Simulation summary

HSE06 predicts that the (11-20) surface of Mo4InGeC2 [P-6m2] (7.8 Å film) has an electronic DOS in a window of about ±0.2 eV centered on the Fermi energy of 0.426 states/eV per atom. GGA-PBEsol gives the (100) face of Co3Si [No. 139] (7.1 Å thick film) an electronic DOS in a window of about ±0.2 eV centered on the Fermi energy of 1.370 states/eV per atom, a spin polarisation near the Fermi level of -62.09 % and a largest single-site spin moment (m_max) of 1.758 μB. r²SCAN gives the (10-10) face of Al3Au2IrHf3 [No. 189] (11.6 Å thick film) an electronic DOS in a window of about ±0.2 eV centered on the Fermi energy of 0.427 states/eV per atom. BEEF-vdW gives a (010) film of Cs4PtO4 (about 13 Å thick (on the ordered crystal's own axes)) an electronic DOS in a window of about ±0.2 eV centered on the Fermi energy of 1.249 states/eV per atom. HSE06 gives the (100) face of Cu4Au2Pt3 [No. 12] (8.0 Å thick film) an electronic DOS in a window of about ±0.2 eV centered on the Fermi energy of 0.283 states/eV per atom. r²SCAN predicts that the (100) surface of Mg2Rh2Al [P4/mbm] (6.3 Å film) has an electronic DOS in a window of about ±0.2 eV centered on the Fermi energy of 0.424 states/eV per atom. HSE06 gives the (10-10) face of AgPdZr [No. 194] (12.3 Å thick film) an electronic DOS in a window of about ±0.2 eV centered on the Fermi energy of 0.607 states/eV per atom. HSE12s predicts that the (001) surface of HfAs [Cmcm] (10.9 Å film) has an electronic DOS in a window of about ±0.2 eV centered on the Fermi energy of 0.350 states/eV per atom. r2SCAN+SOC predicts that the (110) face of VHf2C3 [No. 139] (4.5 Å thick film) has an electronic DOS in a window of about ±0.2 eV centered on the Fermi energy of 0.351 states/eV per atom. rev-vdW-DF2 gives a 2D form of Ta2BSe2 [No. 166] (2 layers thick) an electronic DOS in a window of about ±0.2 eV centered on the Fermi energy of 0.343 states/eV per atom. r²SCAN predicts that the (001) face of RhLaGe [No. 12] (10.4 Å thick film) has an electronic DOS in a window of about ±0.2 eV centered on the Fermi energy of 0.524 states/eV per atom. HSE06 predicts that the (001) face of AlTi2 [No. 62] (12.6 Å thick film) has an electronic DOS in a window of about ±0.2 eV centered on the Fermi energy of 0.545 states/eV per atom. r²SCAN predicts that Ag4HfSc [No. 123] has an electronic DOS in a window of about ±0.2 eV centered on the Fermi energy of 0.438 states/eV per atom. LDA predicts that the (111) face of fcc cobalt (6.0 Å thick film) has an electronic DOS in a window of about ±0.2 eV centered on the Fermi energy of 1.365 states/eV per atom, a spin polarisation near the Fermi level of -75.69 % and a largest single-site spin moment (m_max) of 1.680 μB. GGA-PBEsol gives Ga2Cu3Pd4 [No. 164] an electronic DOS in a window of about ±0.2 eV centered on the Fermi energy of 0.231 states/eV per atom, a Voigt–Reuss–Hill shear modulus of 53.16 GPa, a polycrystalline Young's modulus (Hill) of 145.1 GPa, a second-order elastic constant C11 of 289.7 GPa, a second-order elastic constant C12 of 146.6 GPa and a second-order elastic constant C13 of 111.6 GPa. HSE06 gives the (100) face of AgMgBaGe2 [No. 119] (9.0 Å thick film) an electronic DOS in a window of about ±0.2 eV centered on the Fermi energy of 0.352 states/eV per atom.